{"formula": "alpha-cristobalite SiO2 (101) surface carrying 4.9 × 10¹⁴ single silanols/cm²", "case": "band of the O-H stretch of weakly hydrogen-bonded OH bonded to Si (the higher in wavenumber of 2 such; 3 modes per cell) at the reacting site before the step O-H* + Si(nPr)(OMe)3 → O-Si(nPr)(OMe)2* + MeOH, cell covering 1.6 square nanometres", "xc": "DFT-PBEsol", "remark": "such values missed their lab check in r2SCAN+rVV10", "intensity-weighted band center in the harmonic approximation [cm-1]": 3588}